With LAK, we obtain for V6MoSi (space group Pm-3, cubic) a computed band gap of 0.00 eV.
Calculations on a Ba3MgAg2(110) slab (space group P4/mmm, tetragonal) (5.7 Å film) with r2SCAN+SOC yield a computed band gap of 0.00 eV.
With r2SCAN, we obtain for an YScInN3(100) slab (space group P4/nmm, tetragonal) (5.0 Å film) a computed band gap of 0.00 eV.
With HSE06+D3, we obtain for a 2D sheet of boron monoselenide (space group Fmm2, orthorhombic) (1 layer) a computed band gap of 3.54 eV.
With MGGAC, we obtain for an ordered BaSn0.5Ge0.5(010) slab (space group Amm2, orthorhombic) (10.3 Å film) a computed band gap of 0.00 eV.
With HSE06, we obtain for Au4InGa2 (space group R-3m) a computed band gap of 0.00 eV.
With HSE06, we obtain for a PdGeBi(001) slab (space group C2/m, monoclinic) (15.0 Å film) a computed band gap of 0.00 eV.
With HSEsol, we obtain for Rh4NiIn5 (space group P4/mmm) a computed band gap of 0.00 eV.
With HSE06@PBE, we obtain for a 2D sheet of W2MoS6 (space group Cm, monoclinic) (2 layers) a computed band gap of 1.78 eV.
Calculations on a 2D sheet of vanadium(IV) selenide (space group R3m, rhombohedral) (2 layers) with rVV10 yield a computed band gap of 0.00 eV.
Calculations on a Sr2HfBiO6(010) slab (space group P2_1/c, monoclinic) (8.9 Å film) with HSE06 (remark: doubtful: a missing or small moment may come from starting with too little spin, or none) yield a computed band gap of 0.00 eV.
Calculations on a Ca3LaGe2(110) slab (space group Pmc2_1, orthorhombic) (12.7 Å film) with HSE06 yield a computed band gap of 0.00 eV.
Calculations on RbCaSb (space group P4/nmm, tetragonal) with PBEsol yield a computed band gap of 1.59 eV.
With PBEsol, we obtain for a Bi2AsS(11-20) slab (space group R-3m, rhombohedral) (8.0 Å film) a computed band gap of 0.00 eV.
Calculations on ZrSnS4 (space group C2/c) with HSE06+D3 yield a computed band gap of 1.62 eV.
With LDA, we obtain for an ordered CdS0.5Se0.5(100) slab (space group Pmmn, orthorhombic) (3.9 Å film) a computed band gap of 0.93 eV.
Calculations on the (11-20) surface of InGaAlAs3 (space group P3m1) (6.2 Å film) with GW (G0W0 from r2SCAN) yield a computed band gap of 1.41 eV.
Calculations on the (100) surface of Au2In2Bi (space group Cmc21) (8.6 Å film) with HISS yield a computed band gap of 0.00 eV.
With HSE06, we obtain for a SnHgS2(001) slab (space group P-1, triclinic) (9.2 Å film) a computed band gap of 0.59 eV.
With SCAN+rVV10, we obtain for a sheet of ZrSe2I2 (space group C2/m) (4 layers) a computed band gap of 1.49 eV.
As measured, bulk PbSnS2 (Pnma) has an optical gap of 1.05 eV. Calculations on a PbSnS2(010) slab (space group C2/m, monoclinic) (4.1 Å film) with PBEsol yield a computed band gap of 1.51 eV.
Calculations on an AlBN2(11-20) slab (space group R3m, rhombohedral) (5.7 Å film) with GW (G0W0 from r2SCAN) yield a computed band gap of 4.79 eV.
Calculations on a HfPd3Al2(10-10) slab (space group P-3m1, trigonal) (7.7 Å film) with HSE06 yield a computed band gap of 0.00 eV.
With GW (G0W0 from r2SCAN), we obtain for ordered Ba3Mo0.5W0.5O6 (space group R-3, rhombohedral) a computed band gap of 4.13 eV.